Computed values

Crystal  Symmetry  Theory  Field gradient Vzz (Au) [×10²¹ V/m²]  Field gradient's asymmetry (Au)  Quadrupole coupling size (Au) [MHz]  Highest NQR line (Au) [MHz]
rhombohedral Au6RhBa12  R-3, No. 148  r2SCAN  13.7  0.89  181  101